WMo2TaSe8 [#25]; DFT-LDA (remark: doubtful: it includes the strain energy of another functional's geometry); mixing energy relative to TaW3Se8 and TaMo3Se8 in the Pmm2 structure: -1.005 meV/atom